Computed values

When Sr₄In₃ (space group R3̄) is calculated with r²SCAN, the resistivity × MFP, worst axis is 38.0 ×10⁻¹⁶ Ω m².
We ran HSE on β-BaZr(PO₄)₂ and found that its computed band gap is 5.68 eV.
When Ni₅Pd (space group Pmmn) is calculated with r²SCAN, the volume magnetization μ0M is 0.72 T and the spin polarisation at the Fermi level is -79 %.
We ran r²SCAN on Ti₄SnGeC₂ (space group P6̄m2) and found that its total DOS at the Fermi energy calculated with SOC is 0.40 per eV per atom.